Simulation summary

| crystal | symmetry | functional | shortest Zr–neighbor distance in the first coordination shell [Å] | distance from zirconium to the furthest atom in its first coordination sphere [Å] |
|---|---|---|---|---|
| monoclinic HfZrTi2Ni4Ge4 | Pm, monoclinic | HSE06 hybrid DFT | 2.500 | 2.534 |
| ZrTeS4 | P2/m | HSE06+D3 | 2.565 | 2.571 |